Simulation summary

amorphous indium-zinc oxide (1:3 In:Zn), O atom (neighbours Zn at 1.97 Å (which has 5 O), In at 2.06 Å (3 O), In at 2.28 Å (6 O); 3.36 Å from the defect) at an O vacancy (charge +1; the missing O was bonded to 2 In and 2 Zn; nearest metals In at 1.8 Å, In at 2.3 Å, Zn at 2.5 Å, Zn at 2.9 Å and Zn at 2.9 Å)
functional: r2SCAN
remark: a learned potential made the glass; it may ionize in a larger cell; this form is never the stable one in HSE06
site-projected s spin magnetisation (PAW sphere): 0.005 electrons
p-electron spin moment of the atom within its PAW sphere: 0.072 electrons

V_O + NH complex near the a-HfO<sub>2</sub>/a-In<sub>3</sub>GaZn<sub>2</sub>O<sub>8</sub> interface, 0.5 Å into the a-In<sub>3</sub>GaZn<sub>2</sub>O<sub>8</sub> from interface 1
functional: r2SCAN
remark: one site in one model; a lower structure may be missing; the passivant doesn't stay bonded at the defect; includes a wider rearrangement of the stack; not checked against measurements
energy released on binding a free NH radical (positive if bound), charge +2 throughout: 2.68 eV
E<sub>b</sub> vs. free NH radical (E<sub>F</sub> = E<sub>VBM</sub> of a-In<sub>3</sub>GaZn<sub>2</sub>O<sub>8</sub>, positive if bound): 3.44 eV

amorphous InGaZnO<sub>4</sub> (quenching rate = 270 K/ps) with one O atom replaced by Cl, site mean, E<sub>F</sub> set to the CBM, μ values = ½E(Cl<sub>2</sub>) and ½E(O<sub>2</sub>)
functional: DD-PBE0
remark: a learned potential made the glass; not checked against measurements; some of its traps are shallow in r2SCAN, and may ionise in a larger cell
E<sub>form</sub>, charge state -1: 2.49 eV

F-Ge(111) surface with each top Ge atom singly terminated, etch step (*Ge)2GeF2 + HF(g) → (*Ge)GeF3 + *GeH (HF breaking the Ge-Ge back bond; once the site has reacted with 1 F2), 1.25 nm² surface cell
functional: transition-state theory on rev-vdW-DF2//r2SCAN+rVV10
remark: r2SCAN+rVV10 missed its lab check on barriers; an adsorbed atom starts beneath the surface; other bonds change too
log10(r/s⁻¹) for barrier crossing per vacant site from the gas at 1 Torr and 25 °C: -9.2
log10(r/s⁻¹) for barrier crossing per vacant site from the gas at 1 Torr and 250 °C: -3.6
log10(r/s⁻¹) for barrier crossing per vacant site from the gas at 1 Torr and 600 °C: -0.5
log10 of the forward rate constant (s⁻¹) at 25 °C, starting from the adsorbed reactant: -3.8
log10 of the forward rate constant (s⁻¹) at 250 °C, starting from the adsorbed reactant: 3.6
log10 of the forward rate constant (s⁻¹) at 600 °C, starting from the adsorbed reactant: 7.5

gas-phase reaction MoOF3 + H2 → Mo(O)HF2 + HF
functional: r2SCAN-D4//PBE0-D3(BJ)
remark: not checked against measurements
298 K reaction enthalpy: 82.5 kJ mol⁻¹

layer-ordered wurtzite AlN with Sc on 16.7% of cation sites, filling one basal plane after the next adjacent one, σ = 0, Al<sub>40</sub>Sc<sub>8</sub>N<sub>48</sub> supercell
functional: HSE06 on r2SCAN+rVV10 geometries
remark: this method missed its lab check
calculated bandgap energy (counting any defect levels): 4.88 eV

gaseous CHF2Br⁺, doublet, cation of: bromodifluoromethane
functional: ωB97X-D3(BJ)
vibrational zero-point energy: 0.606 eV
lowest vibrational frequency in the harmonic approximation: 124 1/cm
ω<sub>max</sub> (harmonic): 3198 1/cm

the reaction CH* → C* + H* on Si-terminated TaSi2(10-12)
functional: r2SCAN+rVV10//rev-vdW-DF2
remark: not checked against measurements; the surface itself rearranges
reaction energy with each species adsorbed separately: 0.86 eV

AlN:Lu (8.33 cat%), layered hexagonal structure with the layers fixed flat, lattice-matched in plane to wurtzite (0001), biaxially strained by -3%, one SQS supercell (Al<sub>44</sub>Lu<sub>4</sub>N<sub>48</sub>)
functional: r2SCAN+rVV10
unit-cell volume per cation site: 19.08 Å³
axial ratio c/a: 1.535
average in-plane normal stress, (σ<sub>1</sub> + σ<sub>2</sub>)/2, tension positive: -54.9 GPa

CH<sub>3</sub>CH(CH<sub>3</sub>)CH<sub>3</sub>* → CH<sub>3</sub>C(CH<sub>3</sub>)CH<sub>3</sub>* + H* on Ru(10-11)
functional: harmonic transition-state theory on RPBE//rev-vdW-DF2
log10 of the reverse rate constant in s⁻¹ at 300 °C, per site at unit coverages: 8.2
log10 γ at 300 °C, γ = reaction probability per gas-surface collision: -13.2

tetragonal Rh<sub>2</sub>CaGe<sub>2</sub> (I4/mmm, tetragonal), after r2SCAN structural relaxation
functional: HSE06
(ρ₀λ)_a, constant mean free path: 22.4 ×10⁻¹⁶ Ω m²
ρ₀λ product along c (constant mean free path approximation): 13.9 ×10⁻¹⁶ Ω m²
ρλ product (constant mean free path, from the direction-averaged conductivity): 18.6 ×10⁻¹⁶ Ω m²

trivalent Ge center back-bonded to two Ge atoms and one O atom near the Ge(001)/GeO<sub>2</sub> interface, Ge side, 0.8 Å from interface 1, Fermi level at the top of the Ge valence band, w.r.t. H<sub>2</sub> molecules
functional: r2SCAN
remark: one site in one model; not checked against measurements
formation energy in charge state +1, referenced to the H-passivated site: 0.89 eV
formation energy in charge state 0, referenced to the H-passivated site: 0.64 eV
formation energy in charge state -1, referenced to the H-passivated site: 0.69 eV

reaction FCO(g) + e⁻ → CF⁺(g) + O(g) + 2e⁻
functional: B2GP-PLYP-D3(BJ)//ωB97X-D3(BJ)
remark: not checked against measurements
thermochemical threshold at 0 K: 16.09 eV

amorphous In-Ga oxide (In:Ga = 3:1), Ga atom (bonded to 4 O; 3.51 Å from the defect) at an O vacancy (charge +2; the missing O was bonded to 3 In; nearest metals In at 2.3 Å, In at 2.5 Å, In at 2.6 Å, In at 2.6 Å and Ga at 3.5 Å)
functional: r2SCAN
remark: not checked against measurements; a learned potential made the glass; without the cell's charged background, about 0.2 eV higher per unit of positive charge; with the core hole its sign may differ
initial-state gallium 1s core-electron binding energy minus its mean value in the film without defects: 0.08 eV
initial-state Ga 1s core-level binding energy shift relative to the same atom in the defect-free structure: 0.09 eV

zinc-blende SiGe (F-43m), Mn migration by the interstitial mechanism, an ordered alloy, path: the lowest for long-range travel, charge +1
functional: r2SCAN
remark: not checked against measurements
migration barrier E<sub>m</sub>: 0.50 eV
activation volume for migration (positive when the barrier increases with pressure): 5.9 Å³
biaxial strain sensitivity of the activation energy for migration, (001) plane, tension positive, signed minimum over orientations: -53 meV/%
highest slope of migration energy vs. tensile biaxial strain in the (001) plane among hop orientations: -34 meV/%
(∂E<sub>m</sub>/∂ε)_min over orientations, uniaxial stress along [110], tension positive: -41 meV/%
largest (most positive) strain coefficient of the migration energy among orientations, under uniaxial tension along [110]: -2 meV/%

nitrogen-on-oxygen substitutional defect in amorphous indium-gallium-zinc oxide (In:Ga:Zn molar ratio of 1:1:2), local environment of the original O: three Zn–O bonds (1.93, 2.01, 2.11 Å), one In–O bond (2.08 Å)
functional: DD-PBE0
remark: a learned potential made the glass; not checked against measurements, and a related check on crystals missed; one site in one model
(+/-) defect level below the bottom of the conduction band: 1.11 eV
(+/-) defect level above the top of the valence band: 2.39 eV